crystal; space group; theory; result
iron(III) phosphate (FePO4); Pbca; r2SCAN+U; "occupation n_3d per Fe atom 5.7; occupied Fe 3d band centre relative to the VBM -5.26 eV; occupation n_3p per P atom 1.0; occupied P 3p band centre relative to the VBM -5.00 eV; occupation n_2p per O atom 5.1; occupied O 2p band centre relative to the VBM -2.77 eV"
Rh2O2F3; C2/c; DFT-r2SCAN; g(E_F) 0.25 per eV per atom
lithium superoxide (LiO2); Pbca; r2SCAN+SOC; r2SCAN-calculated gap including spin-orbit effects 0.52 eV
Sr2PdP2; C2/m; DFT-r2SCAN; "mean atoms-in-molecules (AIM) basin volume for Sr 19.2 Å^3; mean atoms-in-molecules (AIM) basin volume for Pd 23.4 Å^3; mean atoms-in-molecules (AIM) basin volume for P 28.6 Å^3"
Pa4AmO10; R-3m; DFT-r2SCAN; "mean atoms-in-molecules (AIM) basin volume for Pa 15.9 Å^3; mean atoms-in-molecules (AIM) basin volume for Am 17.2 Å^3; mean atoms-in-molecules (AIM) basin volume for O 12.3 Å^3"
La3Ni3Bi4; I-43d; DFT-r2SCAN; "occupation n_6s per Bi atom 1.7; occupied Bi 6s band center relative to the Fermi level -10.72 eV; occupation n_6p per Bi atom 3.5; occupied Bi 6p band center relative to the Fermi level -2.44 eV"
C10H14N3NaO5S; P-1; r2SCAN+rVV10; "shortest O–H bond length 0.97 Å; shortest N–H bond length 1.01 Å; shortest C–H bond length 1.08 Å; shortest C–O bond length 1.25 Å; shortest C–N bond length 1.29 Å; nearest-neighbour spacing d(C–C) 1.38 Å"
LaNi2GeP; I4mm; DFT-r2SCAN; "La 5d contribution to N(E_F) in states per eV per La atom 0.49; La 4f contribution to N(E_F) in states per eV per La atom 0.083; Ni 3d contribution to N(E_F) in states per eV per Ni atom 0.55; Ge 4s contribution to N(E_F) in states per eV per Ge atom 0.038; Ge 4p contribution to N(E_F) in states per eV per Ge atom 0.37; P 3p contribution to N(E_F) in states per eV per P atom 0.16"
LiBH4; Ama2; DFT-r2SCAN; "C11 42.4 GPa; C12 7.2 GPa; C13 6.8 GPa; C22 27.6 GPa; C23 20.6 GPa; C33 23.9 GPa"
YRuF6; C2/m; DFT-r2SCAN; "shortest Ru–F bond length 1.97 Å; shortest Y–F bond length 2.15 Å"
LaRhZnGe2; I-4m2; DFT-HSE06; calculated bandgap 0.0 eV
CsKYb2P2; P4mm; DFT-HSE06; "calculated lowest direct bandgap 1.51 eV; bandgap calculated with spin–orbit coupling (SOC) 1.03 eV; calculated direct band gap with SOC 1.05 eV"
BiCoSbO6; P42nm; r2SCAN+U; "zz component of the Bi electric-field-gradient tensor in its principal axis system 11.7 ×10²¹ V/m²; (V_xx − V_yy)/V_zz at the Bi site 0.88; abs(C_Q) for Bi 119 MHz; maximum bismuth nuclear quadrupole resonance (NQR) frequency 18.6 MHz; zz component of the Co electric-field-gradient tensor in its principal axis system -11.6 ×10²¹ V/m²; (V_xx − V_yy)/V_zz at the Co site 0.06"
Sr5Sn3F; I4/mcm; DFT-r2SCAN; "average partial charge on strontium by Bader partitioning 1.36 e; average partial charge on tin by Bader partitioning -1.96 e; average partial charge on fluorine by Bader partitioning -0.92 e"
FeVCl6; C2/c; r2SCAN+U+rVV10; "average partial charge on iron by Bader partitioning 1.68 e; average partial charge on vanadium by Bader partitioning 1.78 e; average partial charge on chlorine by Bader partitioning -0.58 e"
ScPdGa2; Pnma; DFT-r2SCAN; "mean atoms-in-molecules (AIM) basin volume for Sc 11.6 Å^3; mean atoms-in-molecules (AIM) basin volume for Pd 20.4 Å^3; mean atoms-in-molecules (AIM) basin volume for Ga 17.5 Å^3"